Simulation summary

Crystal & Case & Theory & Remark & Ti 2p binding-energy shift from the defect-free crystal in the initial-state approximation (average of 4 atoms 3.0 Å from the defect center) [eV] & Ti 2p binding-energy shift from the defect-free crystal in the initial-state approximation (average of 4 atoms 3.7 Å from the defect center) [eV] \\
\hline
anatase (TiO$_{2}$) & Mg atom occupying a Ti lattice site, in the q = -2 charge state & r2SCAN & such values missed their lab check, which had only other elements & -0.35 & -0.32 \\